{"compound": "CaBaSbF", "space_group": "P4/nmm, no. 129", "system": "at the lattice parameters of BaCaAsF", "method": "HSE06", "average nearest-neighbor distance [Å]": 2.850, "Sb-site bond length averaged over the 4 nearest neighbours [Å]": 3.053}
{"compound": "rhombohedral perovskite cesium tribromogermanate", "system": "at the lattice parameters of CsGeCl3", "method": "HSE06", "remark": "doubtful: the cell's symmetry or starting geometry may have kept it from a lower structure", "average nearest-neighbor distance [Å]": 2.983, "average distance from the Br site to the atoms in its nearest-neighbour shell [Å]": 2.756}
{"compound": "intermetallic VTa", "space_group": "Cmmm, no. 65", "system": "at the lattice parameters of VMo", "method": "r²SCAN", "average nearest-neighbor distance [Å]": 2.609, "Ta-site bond length averaged over the 8 nearest neighbours [Å]": 2.655}
{"compound": "ZrAgAu4", "space_group": "F-43m", "system": "on the lattice of ZrAgCu4", "method": "r²SCAN", "average nearest-neighbor distance [Å]": 2.592, "Au-site bond length averaged over the 6 nearest neighbours [Å]": 2.452}